## Ca2MgCu3Sn4 [C222, orthorhombic], nickel incorporated on the copper sublattice (8-fold site), sublattice concentration 1/9
HSE06 results
density of states N(E) averaged over approximately EF ± 0.4 eV: 0.319 states/eV per atom

## Ru2Al3 [I4/mmm], Pt substituting for Al (next to 6 Al and 8 Ru), 6.67% Pt
HSE06 results
density of states N(E) averaged over approximately EF ± 0.4 eV: 0.135 states/eV per atom

## La4SbSe3 [Pmmm, orthorhombic], chlorine incorporated on the selenium sublattice (site 2 of 2), sublattice concentration 1/12
r2SCAN+D3(BJ)-ATM results
density of states N(E) averaged over approximately EF ± 0.4 eV: 0.583 states/eV per atom

## YbPtSb [F-43m]
HSE06 results
density of states N(E) averaged over approximately EF ± 0.4 eV: 1.355 states/eV per atom

## Ag14SnGe [Amm2], neutral O interstitial, 32-atom cell
HSE06 results
density of states N(E) averaged over approximately EF ± 0.4 eV: 0.250 states/eV per atom

## B6N3P2As [P3m1, trigonal]
HSE06 results
density of states N(E) averaged over approximately EF ± 0.4 eV: 0.012 states/eV per atom

## ordered ZrW0.5Mo0.5S4 [Pm, monoclinic], neutral sulfur-site vacancy (site 6 of 8), 24-atom supercell
HISS results
remark: doubtful: the average over energy may be far from the value at the Fermi level itself, and can even change the other way
density of states N(E) averaged over approximately EF ± 0.4 eV: 0.213 states/eV per atom

## PtNi3Si4 [P21/m], Zn substituting for Si (next to 6 Ni and 2 Si), 1 in 16
r2SCAN+SOC results
density of states N(E) averaged over approximately EF ± 0.4 eV: 0.254 states/eV per atom

## Pd3In [Pm-3m], Bi substituting for In, 1 in 8
PBEsol results
density of states N(E) averaged over approximately EF ± 0.4 eV: 0.705 states/eV per atom

## Sc4Pd2AgIn [R-3m, rhombohedral], neutral palladium-site vacancy, 32-atom supercell
PBEsol results
density of states N(E) averaged over approximately EF ± 0.4 eV: 0.872 states/eV per atom

## Y4InSe3 [I4/mmm, tetragonal]
HSE06 results
density of states N(E) averaged over approximately EF ± 0.4 eV: 0.259 states/eV per atom

## AuCu2 [I4/mmm, tetragonal], silver incorporated on the gold sublattice, 20% Ag substitution
r2SCAN+SOC results
density of states N(E) averaged over approximately EF ± 0.4 eV: 0.278 states/eV per atom

## Sr2Pt3AuGa4 [C222, orthorhombic], silicon incorporated on the gallium sublattice (site 2 of 3), sublattice concentration 1/12
r2SCAN+SOC results
density of states N(E) averaged over approximately EF ± 0.4 eV: 0.469 states/eV per atom

## NbW3 [P4_2/mmc, tetragonal], titanium incorporated on the niobium sublattice, sublattice concentration 1/8
PBEsol results
density of states N(E) averaged over approximately EF ± 0.4 eV: 0.690 states/eV per atom

## SrCu2O3 [Cmmm, orthorhombic], tantalum incorporated on the strontium sublattice, sublattice concentration 1/6
r2SCAN results
density of states N(E) averaged over approximately EF ± 0.4 eV: 0.327 states/eV per atom

## Ti2PtSi2 [P4/mbm, tetragonal], neutral titanium-site vacancy, 30-atom supercell
OFR2 results
density of states N(E) averaged over approximately EF ± 0.4 eV: 0.565 states/eV per atom

## TiAu2 [I4/mmm, tetragonal], magnesium incorporated on the titanium sublattice, 20% Mg substitution
r2SCAN results
density of states N(E) averaged over approximately EF ± 0.4 eV: 0.473 states/eV per atom
total magnetic moment per cell: 0.000 μB
highest spin magnetic moment among all atomic sites: 0.000 μB

## Zr3IrN [Cmcm, orthorhombic], neutral boron interstitial defect, 30-atom supercell
r2SCAN results
density of states N(E) averaged over approximately EF ± 0.4 eV: 0.548 states/eV per atom

## BeCu [Pm-3m, cubic], silicon incorporated on the beryllium sublattice, sublattice concentration 1/16
r2SCAN results
density of states N(E) averaged over approximately EF ± 0.4 eV: 0.236 states/eV per atom

## Rh3Cu4 [I4/mmm, tetragonal]
HISS results
density of states N(E) averaged over approximately EF ± 0.4 eV: 0.483 states/eV per atom

## La2RuNi3Si4 [P-4m2, tetragonal], copper incorporated on the nickel sublattice (4-fold site), 8.33% Cu substitution
vdW-DF3-opt1 results
density of states N(E) averaged over approximately EF ± 0.4 eV: 0.525 states/eV per atom

## Y3Zr3TaN8 [R-3m, rhombohedral], niobium incorporated on the zirconium sublattice, sublattice concentration 1/12
HSE06 results
density of states N(E) averaged over approximately EF ± 0.4 eV: 0.140 states/eV per atom

## BaPt4Al6 [P-6m2], neutral Al-on-Pt antisite (9-fold site), 33-atom cell
r2SCAN results
density of states N(E) averaged over approximately EF ± 0.4 eV: 0.308 states/eV per atom

## CaPd6Bi [P4/mmm], Ti substituting for Ca, 1 in 4
PBEsol results
density of states N(E) averaged over approximately EF ± 0.4 eV: 0.497 states/eV per atom